DFT-PBEsol gives Cs4K2SbP (P-6m2) (uniaxial [0001] strain of +2%) a mean atomic volume of 44.9 Å^3/atom.